At the HSE06+D3 level, CdAsO2Br (space group P1) shows a calculated smallest direct gap of 4.32 eV, a mass density of 5.28 g cm⁻³ and an energy above the convex hull of competing phases of 18 meV/atom.

At the r²SCAN+rVV10 level, tetragonal AlH8PO8 (space group I-4c2) shows a mass density of 1.90 g cm⁻³, an energy above the convex hull of competing phases of 81 meV/atom and a cohesive energy E_c of 4.32 eV/atom.

At the DFT (r2SCAN) level, Sr2FeO3Br (space group P4/nmm) shows a maximum on-site magnetic moment of 3.62 μ_B, a spontaneous magnetization of 0.00 T and a min(E_non-FM) − E_FM of -245 meV per magnetic atom.

According to DFT (r2SCAN), tetragonal MnAs2 (space group I4/mcm) has a maximum on-site magnetic moment of 2.62 μ_B and a spontaneous magnetization of 0.50 T.

At the DFT (r2SCAN) level, trigonal CdZnNCl (space group P3m1) shows a mass density of 4.75 g cm⁻³, a cohesive energy E_c of 2.39 eV/atom and a N(E_F) of 0.022 per eV per atom.

At the r²SCAN+rVV10 level, orthorhombic Sb2Se3 (space group Pnma) shows a formation energy from the elements of -0.29 eV/atom. As measured, Sb2Se3 (Pnma) has a formation enthalpy of -127.6 kJ/mol (orthorhombic, 298 K).

At the r²SCAN+rVV10 level, trigonal NiF2 (space group P-31m) shows a maximum on-site magnetic moment of 1.70 μ_B, a spontaneous magnetization of 0.24 T and a min(E_non-FM) − E_FM of -37.3 meV per magnetic atom. In experiments on NiF2 (tetragonal, P42/mnm), the ordered moment is 2 μB (for Ni, 23 K).

According to hybrid DFT (HSE06), delafossite LaCuO2 (space group R-3m) has a HSE06 bulk modulus of 107 GPa, a modulus of rigidity from HSE06 of 30 GPa and an E (HSE06) of 82 GPa. As measured, it has a bulk modulus of 154 GPa (delafossite, rhombohedral, powder, high-pressure XRD).

According to r²SCAN+rVV10, RbLa2CuS6 (space group Imm2) has a formation energy from the elements of -1.58 eV/atom.

At the DFT (r2SCAN) level, monoclinic Ba3WB2O9 (space group Cm) shows a G-modulus of 31 GPa and a Young's modulus E of 80 GPa.

According to PBEsol+DMFT at 600 K with a fixed double counting, full-Heusler Pd2MnSn (double counting: fixed, kelvin: 600) has a magnetic-ion contribution to the states at the poorer edge of the DMFT gap (0 if there is no gap or a wide band sets it) of 0.0 %.

At the DFT (r2SCAN) level, tetragonal Sc2FeB2 (space group P4/nmm) shows an atomic volume of 13.6 Å³ per atom.